Computed values

La3AsS (P21/m, #11) / DFT-LDA (remark: doubtful: it includes the strain energy of another functional's geometry) / E_form -1.45 eV per atom
La2GeBr2 (P-3m1, #164), +3.38% shear strain between [1-100] and [11-20] / LAK (remark: doubtful) / m_e* 0.35 m_0
La2CrAlO6 (P4/mmm, #123) / WC (remark: not the ground state) / magnetic moment 0.30 μ_B/atom
PbPtO3 (Cmcm, #63) / GW (G0W0@r²SCAN) / calculated smallest direct gap 1.630 eV